{"compound": "CuAu-ordered InGaP2", "space_group": "P-4m2", "method": "HSE06 hybrid DFT", "theoretical band-gap energy [eV]": 1.8, "measured": "Ga0.5In0.5P (alloy, F-43m): band gap = 1.9 eV (298 K, direct, random alloy (disordered Ga/In))"}
{"compound": "MgBeSn2P4", "space_group": "I-4", "system": "(101) surface", "method": "r2SCAN meta-GGA", "remark": "may be polar", "surface formation energy [J m⁻²]": 1.0}
{"compound": "CrBe₈Sn₄Si₃P₁₆", "space_group": "#82", "method": "r2SCAN meta-GGA", "volume [Å3/atom]": 18}
{"compound": "Zn₂₄PaV₁₅O₆₄", "space_group": "#8", "method": "HSE06 hybrid DFT", "theoretical band-gap energy [eV]": 4.2}